First-principles data

G0W0@ωB97X-D3(BJ)//ωB97X-D3(BJ) run on gaseous ZrCp(NMe2)3, name: (cyclopentadienyl)tris(dimethylamido)zirconium (remark: not checked against measurements) finished: binding energy of occupied level 7 (counted from the highest, with levels of like energy grouped) = 12.6 eV, binding energy of occupied level 8 (counted from the highest, with levels of like energy grouped) = 13.1 eV, binding energy of occupied level 9 (counted from the highest, with levels of like energy grouped) = 13.2 eV, binding energy of occupied level 10 (counted from the highest, with levels of like energy grouped) = 13.5 eV, binding energy of occupied level 11 (counted from the highest, with levels of like energy grouped) = 13.6 eV, binding energy of occupied level 12 (counted from the highest, with levels of like energy grouped) = 14.6 eV
r2SCAN run on NiSi (nickel monosilicide) (Pnma, no. 62), I interstitial, other low-lying configuration, I substitutes for an Si that moves to an Ni site, 5 Ni and 4 Si neighbours, Ni atoms off ideal positions, 0.26 Å from the nearest ideal Si site finished: Bader charge of I = -0.06 e, Bader volume of I = 19.6 Å³
HISS run on near-interface arsenic vacancy in the HfO2/In-terminated InAs(001) stack, d = 5.0 Å from interface 1 on the InAs side, upper InAs (001) face with cation termination contacting HfO2, 4×In coordination (remark: one site in one model; the same calculation in HSE06 missed its lab check) finished: effective correlation energy U (charge +2) = -0.53 eV, effective correlation energy U (charge +1) = 1.12 eV, effective correlation energy U (charge 0) = -0.22 eV, effective correlation energy U (charge -1) = 0.55 eV
HSE06-D3(BJ)//r2SCAN+rVV10 with a CCSD(T) cluster correction run on amorphous SiO2 with 4.1 × 10¹⁴ F atoms/cm², etch step (*O)3SiF + COF2(g) → (*O)2SiF2 + *OCOF (COF2 breaking the Si-O back bond), Si site, starting coordination 1 F (1.56 Å) + 3 O (1.61, 1.62, 1.64 Å), rupture of the 1.64 Å bond, lateral cell area 1.45 nm² (remark: r2SCAN+rVV10 missed its lab check on barriers; one patch of a glass that a learned potential made; one site of one small amorphous model; the surface is metastable, as it has a lower form) finished: activation barrier (from the adsorbed state) = 2.06 eV, transition-state energy (relative to the separated reactants) = 1.75 eV, reverse barrier = 3.40 eV, overall barrier (largest rise from any state to a later one) = 2.06 eV